Computed values

With PBEsol, we obtain for CuAl2Se3I (space group Cm, monoclinic) a bulk modulus of 42 GPa. Calculations on the (100) surface plane of BaMn2Ge2 (space group I4/mmm, tetragonal) (d_slab = 6.0 Å) with PBEsol yield an E_surf of 1.2 J/m2.